compound, case, functional, remark, "free-surface segregation energy from a substitutional site in bulk NiSi (negative if bound), solute on the NiSi fracture surface [eV]"
Cu atom replacing Si at the coincident-lattice interface between orthorhombic Pnma NiSi(010) and TaN(0001) of WC structure type with Ta termination, "1 solute per 1.42 nm², 5:19 surface unit cell match, twist angle 7.4°, TaN strain 3.5% and -3%", r2SCAN meta-GGA, "not checked against measurements; an idealized interface, with no sites tried inside the TaN; the host has moments that may be an artifact; the conductor would break within itself first", -1.26